First-principles data

Compound; Symmetry; Case; Functional; Result
ordered LiCl0.5Br0.5; I-42d, tetragonal; tellurium incorporated on the chlorine sublattice (Te_Cl), 1 of 8 replaced; DFT (r2SCAN); "total spin magnetic moment of the cell 1.001 μ_B; max. atomic spin moment ms 0.448 μ_B"
CdHgZn3Te5; Cm, monoclinic; (010) surface plane, 4.4 Å thick film; DFT (PBEsol); electron affinity 3.3 eV
orthorhombic BaGeO3; -; (100) surface plane, 4.6 Å thick film; hybrid DFT (HSE06); ionization potential 6.8 eV
Ru2Rh2Co3; Cm, monoclinic; -; DFT (PBEsol); average volume per atom 12 Å3/atom